Computed values

DFT-PBEsol gives the Au-In compound AuIn<sub>3</sub> in Pmm2 a polycrystalline Poisson's ratio ν (Hill average) of 0.452, a speed of sound (longitudinal, polycrystalline) of 2.580 km/s, an isotropic aggregate V<sub>S</sub> of 0.761 km/s and a Debye temperature derived from elastic moduli of 91.51 K. DFT-PBEsol predicts that the Ba-Pt-Au compound BaPtAu<sub>4</sub> in Cmmm (at 4 gigapascals) has a near-Fermi-level density of states (DOS, window half-width ≈ 0.2 eV) of 0.277 states/eV per atom. DFT-PBEsol predicts that lanthanum copper silicide (La<sub>2</sub>CuSi) in Fm-3m has an elastic constant C<sub>44</sub> of 24.78 GPa, a polarization-averaged intraband plasma energy of 3.211 eV, a product of resistivity and electron mean free path, averaged over directions of 17.37 10⁻¹⁶ Ω m², a polycrystalline Poisson's ratio ν (Hill average) of 0.354, a speed of sound (longitudinal, polycrystalline) of 3.779 km/s and an isotropic aggregate V<sub>S</sub> of 1.796 km/s. DFT (r2SCAN) gives PbSnSTe in P2/m a ΔE<sub>f</sub> of -0.44 eV per atom. BEEF-vdW predicts that CuAg<sub>2</sub>C<sub>3</sub>N<sub>3</sub>S<sub>3</sub> in Cm ((001) plane strained biaxially by +3.6%) has a strain energy E<sub>s</sub> of 5.101 meV per atom and a mean biaxial stress (tension positive) of 1.062 GPa. hybrid DFT (HSE06) gives beryllium cadmium sulfide (BeCd<sub>3</sub>S<sub>4</sub>) in I-42m a calculated minimum direct energy gap of 2.723 eV. EAM (force field) predicts that L12 Ni<sub>3</sub>Fe in Pm-3m (biaxially strained by +2.4% in the (001) plane, cell otherwise fixed) has a lowest optical phonon frequency at Γ (imaginary shown as negative) of 176.0 cm-1. hybrid DFT (HSE06) gives cesium sodium zirconium fluoride (CsNaZrF<sub>6</sub>) in P312 a calculated band gap of 9.04 eV.